Calculated properties

When the reaction O-H* + WF6 → O-WF5* + HF (first ligand exchange) on chlorinated α-Al2O3(0001) with 5.1 terminal Cl and 5.1 bridging OH per nm² (simulation cell of area 1.37 nm²) is calculated with HSE06-D3(BJ)//r²SCAN+rVV10 (remark: not checked against measurements), the reaction energy from separated reactants to separated products at the most favorable site found is 1.41 eV. We ran DFT (r2SCAN) on hydrogen interstitial (H_i) in a-In-Sn-Zn-O with In:Sn:Zn = 4:1:1 (remark: a learned potential made the glass; probably too shallow; leaves out levels buried in the valence band) and found that its std. dev. over sites of the occupied H KS level, charge -1 is 0.13 eV. We ran DFT (r2SCAN) on O vacancy in amorphous In–W–O with a cation ratio In:W of 5:1 (remark: a learned potential made the glass; probably too shallow; leaves out levels buried in the valence band) and found that its standard deviation over sites of the occupied Kohn-Sham defect level, charge 0 is 0.32 eV. When CH3CH2I* decomposition to CH2CH2I* + H* over Ir(111) in the presence of coadsorbed ethylcyclopentadienyl (EtCp) at 1.9 nm⁻² (A = 1.61 nm²) is calculated with rev-vdW-DF2 (remark: this method missed its lab check on clean surfaces' barriers; further bonds break past the saddle), the activation energy from the adsorbed reactant is 0.30 eV and the activation energy of the reverse reaction from the separately adsorbed products is 0.26 eV. We ran BEEF-vdW on rescaled rev-vdW-DF2 geometries on near-surface diffusion of B deeper into Ni/Si-terminated NiSi(010) (b < a < c, B coverage 1.7 nm⁻², from the lowest-energy adsorption site to the lowest-energy site at depth ≤ 2.15 Å) (remark: not checked against measurements) and found that its overall classical barrier height (ZPE excluded) is 1.18 eV. When RP Ba4Hf3O10 ((001) film, biaxial ε = -2%, Cmce structure, a and b (a ≤ b) along the ideal RP cell) is calculated with DFT-LDA (remark: the same calculation in PBEsol on the r2SCAN+rVV10 structure missed its lab check), the ε_∞,aa is 4.61, the ε_∞ (E ∥ b) is 4.61 and the ε_∞ along c is 4.66. When the product complex of the gas-phase ligand exchange Nb((CH3)3CN)(N(CH3)2)3 + SiH(CH3)3 → NbH((CH3)3CN)(N(CH3)2)2 + Si(CH3)3(N(CH3)2) (S = 0) is calculated with ωB97X-D3(BJ), the silicon–nitrogen distance for the bond that the reaction forms is 1.81 angstrom and the Mayer bond index of the Si-N bond that the reaction creates is 0.81. When the gas-phase addition reaction of WOCl4 with HBr giving W(OH)BrCl4 is calculated with PW6B95-D3(BJ)//ωB97X-D3(BJ) (remark: not checked against measurements), the 298 K reaction enthalpy is 24.3 kJ mol⁻¹. We ran HISS on substitutional O at the C site near the interface between SiO2 and the polar faces of 4H-SiC (6.2 Å inside 4H-SiC from interface 2, where its C face (000-1) meets SiO2, site bonded to 4 Si) (remark: one site in one model; shallow levels aren't counted) and found that its stable charge state at the VBM of 4H-SiC is 2 e and its stable charge state at the CBM of 4H-SiC is 0.00 e. When tantalum grain-boundary diffusion along the CSL Σ5 (210)[001] symmetric tilt boundary in face-centred cubic copper is calculated with DFT (PBEsol) (remark: the same calculation in r2SCAN missed its lab check; may depend on the cell's width), the migration energy of the Ta–vacancy pair on Cu sites along [001] is 1.19 eV and the migration energy of the Ta–vacancy pair on Cu sites along [1-20] is 1.91 eV. We ran binary-encounter-Bethe (BEB) theory on G0W0 levels//ωB97X-D3(BJ) on gaseous BH3(AsH3) (name: (arsine)trihydridoboron) (remark: not checked against measurements) and found that its total cross section for ionization by electron impact at 12 eV is 0.232 Å², its total cross section for ionization by electron impact at 15 eV is 1.44 Å², its total cross section for ionization by electron impact at 20 eV is 3.77 Å², its total cross section for ionization by electron impact at 30 eV is 6.73 Å², its total cross section for ionization by electron impact at 50 eV is 8.59 Å² and its total cross section for ionization by electron impact at 70 eV is 8.67 Å². When CH3* on Al/Co-terminated CoAl(110) precovered with 7.7 Al(CH3)/nm² (A = 0.91 nm²) is calculated with rev-vdW-DF2, the smallest bond length between C of the adsorbate and Co of the surface is 2.02 angstrom, the smallest bond length between H of the adsorbate and Co of the surface is 1.67 angstrom and the d_max(C-H) within the adsorbate is 1.21 angstrom. We ran DFT (r2SCAN) on vanadium interstitial in amorphous Ta2N (relaxation started from the biggest holes in the network, averaged over sites) (remark: not checked against measurements; a learned potential made the glass; the glass settled further at some sites) and found that its solution energy with bulk vanadium as the reference state is -0.36 eV. We ran DFT (PBEsol) on the band of the antisymmetric deformation of CH3 bonded to Al (mixed with the antisymmetric deformation of CH3 bonded to Al and Rh; 3 modes per cell) at the reacting site after the step AlMe3 → AlMe2* + Me* on bare rhodium (111) substrate (simulation cell of 1.0 nm²) (remark: such values missed their lab check in r2SCAN+rVV10; the product may have lower forms) and found that its intensity-weighted band center in the harmonic approximation is 1361 cm⁻¹. We ran TASK on nitrogen vacancy (V_N) in the vicinity of the SiO2/GaN(1-100) interface (1.7 Å deep in GaN, measured from interface 1, 4-fold coordinated by Ga) (remark: one site in one model; the defect moves or rebonds away from this site; its rebonding leaves an atom further out short of a bond; the same calculation in HSE06 missed its lab check) and found that its U_eff (q = +1) is 3.78 eV. When Pca2₁ Hf0.25Zr0.75O2 with 6.25% Ca on cation sites, compensated by vacancies on 3.12% of O sites (fully relaxed at zero stress, one Zr23Hf7Ca2O62 special quasirandom structure, uniform switching path that exchanges the polar and spacer layers) is calculated with HSE06 on r²SCAN+rVV10 geometries, the calculated energy band gap (at the transition state) is 5.18 eV. When the reaction N-H* + SiMe2(OMe)2 → N-SiMe2(OMe)* + MeOH (first ligand exchange) on β-Si3N4(0001) with 6.0 NH2 and 6.0 NH per nm² (1.50 nm² cell) is calculated with r²SCAN+rVV10, the d(Si–N) of the new bond in the product is 1.70 angstrom. We ran HSE06 ΔSCF on r²SCAN geometries on the O atom (of those within 4 Å) whose 1s level changes most at an O vacancy holding one H (charge -1; with two electrons trapped on metals) in amorphous In-Ga-Zn oxide (In:Ga:Zn = 2:3:1) (remark: not checked against measurements; a learned potential made the glass; without the cell's charged background, about 0.2 eV higher per unit of positive charge; some sites may ionize in a larger cell; some sites aren't minima in HSE06; some sites include a lasting rearrangement of the glass; most sites are probably less stable than at charge +1) and found that its average O 1s BE shift for the 3 sites with 1 In and 2 Ga nearest neighbors (vs. the O mean in the defect-free film) is -0.39 eV and its mean shift in O 1s core-electron binding energy (ΔCEBE) across the 3 sites whose first coordination shell is 1 In, 1 Ga and 1 Zn, measured from the O average in the defect-free film is -0.38 eV. We ran DFT (r2SCAN) on a nearest-neighbor As_Si–N_i pair in 4H-SiC (most stable configuration of each charge state) (remark: the pair may not be bound; not checked against measurements) and found that its minimum principal component of the elastic dipole tensor, charge state +2, Fermi level at the valence band maximum (positive for expansion) is 8.9 eV, its elastic dipole tensor, middle principal component, q = +2, E_F at VBM, positive if the defect expands the lattice is 14.5 eV and its maximum eigenvalue of the elastic dipole tensor P_ij for q = +2 and E_F = E_VBM (positive = expansive) is 32.7 eV. We ran ωB97M-V/SMD//B3LYP-D4 on the aqueous cleavage of the Ge-Si bond of GeH(SiH3)(OH)-SiH3 (a cluster model of SiGe) by NH2O⁻ (3 further explicit waters, etchant at 1 mol/L, an alternative to the lowest path found, associative path) (remark: this method missed its lab check; rough, as a constrained structure stands in for a saddle; ωB97M-V's barriers for Ge and SiGe are far above those from measured etch rates) and found that its maximum Gibbs energy rise from the reactants or any minimum to a later transition state at 25 °C is 82.3 kJ mol⁻¹. When an α-In2Se3-type Ga2SeTe2 monolayer ordered Se-Ga-Te-Ga-Te upward (relaxed starting from the polar arrangement, bottom metal 4-fold, top metal 6-fold coordinated) is calculated with PBEsol with spin-orbit coupling (remark: not checked against measurements; rough, as the gap is nearly or fully closed; another form is lower than the polar one), the top of the valence band at 0.21 of the distance from Γ to M referred to the vacuum level above is -4.771 eV and the conduction band minimum at M relative to the top vacuum level is -4.892 eV. We ran rev-vdW-DF2 on a bilayer of GaSe-type Ga2SeTe (Te-Ga-Ga-Se from the bottom) on SnSe2 midway between AbC AbbA and AbC BccB stacking (sites lettered from the bottom, anions in capitals, strained to a common lattice) (remark: not checked against measurements; rough, as the gap is nearly or fully closed) and found that its electrostatic potential step Δφ across the slab (vacuum above minus below) is 114.8 mV. When the Pd impurity on the (110) surface of Mo (Im-3m, No. 229) (unreconstructed vicinal (5 4 -1) surface, steps along [1-11], terrace width 11.5 Å, one Pd per 8.1 Å of step length, Pd substituting for a surface-layer Mo atom in the middle of the terrace) is calculated with DFT (PBEsol), the z − z(unrelaxed terrace) is -0.06 angstrom and the shortest Pd-Mo interatomic distance is 2.70 angstrom. We ran DFT (PBEsol) on perovskite BaZrO3 with 1 Mg substituting for Zr and 1 O vacancy per 8 formula units (stress-free monoclinic cell (Cm), most stable ordering examined, a ≤ b ≤ c in pseudocubic notation, constant-strain values for one domain at 0 K) (remark: the same calculation in r2SCAN+rVV10 missed its lab check; functionals disagree on whether it's polar; the cell is polar, so this may be a frozen ferroelectric's response) and found that its smallest eigenvalue of the static dielectric tensor is 38.6, its middle eigenvalue of the static dielectric tensor is 44.8 and its maximum principal static relative permittivity is 51.8. When a nearest-neighbor Al_Si–Ti_Hf pair in hafnon (HfSiO4) (charge +1, spin 1, about C1 symmetry, nucleus: O with 1 Si at 1.65 Å, 1 Hf at 2.18 Å and 1 Ti at 2.29 Å, 4.03 Å from the atom with the most spin) is calculated with hybrid DFT (HSE06), the isotropic ¹⁷O HFCC is -33.3 MHz, the anisotropic ¹⁷O hyperfine coupling constant b (A∥ = a + 2b) is -26.7 MHz, the integrated spin magnetization in the atom's Voronoi volume is 0.323 electrons, the net s-electron spin within the atom's projector augmented-wave sphere is 0.010 electrons and the site-projected net spin of p character (PAW sphere) is 0.279 electrons. We ran DFT (PBEsol) on polar orthorhombic (Pca21) Hf0.5Zr0.5O2 with Al on 3.12% of the cation sites and H on 1.56% of the anion sites (stress-free, one quasi-random Zr16Hf15AlO63H cell, single domain, axis 1 the long one and 3 along the polarization as counted from fluorite) (remark: not checked against measurements) and found that its piezoelectric strain constant d33 is -2.7 pm/V, its piezoelectric strain constant d31 is -2.6 pm/V, its piezoelectric strain constant d32 is -2.4 pm/V, its piezoelectric strain constant d15 is -3.0 pm/V, its piezoelectric strain constant d24 is 8.6 pm/V and its thin-film piezoelectric coefficient d33,f along c, substrate-clamped is -4.32 pm/V. When an O atom (bonded to 1 In, 1 Ga and 1 Zn; 3.85 Å from the defect) at an O vacancy (charge +2; the missing O was bonded to 1 In, 1 Ga and 1 Zn; nearest metals Ga at 1.9 Å, Zn at 2.0 Å, In at 2.6 Å, Ga at 3.3 Å and Ga at 3.3 Å) in amorphous InGaZnO_x (In/Ga/Zn molar ratio 2/1/2) is calculated with HSE06 on r²SCAN geometries (remark: such values missed their lab check; a learned potential made the glass; includes a lasting rearrangement of the glass), the nuclear quadrupole coupling constant C_Q of ¹⁷O is 6.35 MHz. We ran DD-PBE0 on HSE06 geometries on Sc on Hf's site next to Ta on Hf's site in monoclinic HfO2 (P21/c) (charge -1, spin 1/2, about C1 symmetry, nucleus: Hf with 7 O at 2.01 to 2.27 Å, 4.01 Å from the atom with the most spin) and found that its integrated spin magnetization in the atom's Voronoi volume is 0.003 electrons. When Cu in place of one Si atom in the top plane of the Si/Ti-terminated TiSi(210) surface (axes b < c < a) is calculated with r²SCAN+rVV10 on rescaled rev-vdW-DF2 geometries (remark: the same calculation in rev-vdW-DF2 missed its lab check on pure metals), the energy to replace one silicon atom with copper using the elemental solids as reservoirs is 2.26 eV and the segregation energy E_seg with respect to the same type of site at a depth of 5.0 Å (negative if this site is favoured) is 0.89 eV. When an O atom (of a hydroxyl; neighbours In at 2.11 Å (which has 6 O), Zn at 2.13 Å (5 O); H at 1.008 Å; 1.01 Å from the defect) at interstitial H (charge +1; as a hydroxyl; nearest metals In at 2.5 Å, In at 2.6 Å, Zn at 2.6 Å, In at 2.7 Å and Zn at 2.7 Å) in amorphous In-Ga-Zn oxide (In:Ga:Zn = 5:1:3) (1 eV broadening, energy scale calibrated to ZnO's measured peak) is calculated with r²SCAN with half a core hole (remark: not checked against measurements; a learned potential made the glass), the σ_peak (O K-edge absorption, 1st of 2 peaks) is 0.95 Mb and the absolute height of the 2nd of 2 peaks in the oxygen K-edge absorption spectrum is 1.38 Mb. When isolated Pb atom on a suspended pristine InSe monolayer is calculated with RPBE on r²SCAN+rVV10 geometries (remark: the same calculation in r2SCAN+rVV10 missed its lab check), the energy of the transition state for crossing the sheet, with the free atom as zero is 1.10 eV. We ran DFT (r2SCAN) on a Ga atom (with a share of the trapped electrons; neighbours O at 1.86, 1.87 and 1.92 Å; nearest metal Zn at 2.62 Å; 1.54 Å from the defect) at an O vacancy (charge 0; the missing O was bonded to 2 Ga and 1 Zn; nearest metals Ga at 1.5 Å, Ga at 1.5 Å, Zn at 2.0 Å, Ga at 2.9 Å and Zn at 3.5 Å) in amorphous InGaZnO_x (In/Ga/Zn molar ratio 1/3/2) (remark: such values missed their lab check; a learned potential made the glass; the sign means little, as η is near 1) and found that its ⁷¹Ga C_Q is 12.2 MHz and its asymmetry parameter η of the electric field gradient tensor is 0.85.